{"compound": "monoclinic ZrTiSiGe", "space_group": "P2₁/m, monoclinic", "system": "(010)-oriented surface, 5.6 Å thick film", "method": "DFT-PBEsol", "remark": "doubtful", "DOS near E_F (about ±0.2 eV) [states/eV per atom]": 0.439}
{"compound": "tetragonal BaYAs", "space_group": "I4/mmm, tetragonal", "method": "DFT-PBE", "DOS near E_F (about ±0.2 eV) [states/eV per atom]": 1.035}